1. diffusion of the pair of substitutional W and a vacancy on Si sites along the (211) twin boundary in C11b MoSi2: RPBE (remark: not checked against measurements; may be too low, as the bulk's cell is small) segregation energy of the defect from the MoSi$_{2}$ lattice interior (negative = trapped at the boundary) -2.36 eV